Computed values

With r2SCAN meta-GGA, we obtain for Co$_3$VTa$_2$ (R$\bar{3}$m, #166) a formation energy of -0.18 eV/atom.
With PBEsol+DMFT, we obtain for PtMn$_2$Mo (C2/m, #12) a largest lasting moment of a d shell in the paramagnet of 1.190 μB, a largest instantaneous moment of a d shell of 2.341 μB and a mass enhancement of the quasiparticles of 2.471.
With DFT (PBEsol), we obtain for InAcLi$_2$Se$_3$S (Cm, #8) a volume of 23.6 Å³/atom.
With r2SCAN meta-GGA, we obtain for Sn$_3$MgSe$_4$ (Cmmm, #65) a formation energy of -0.63 eV/atom.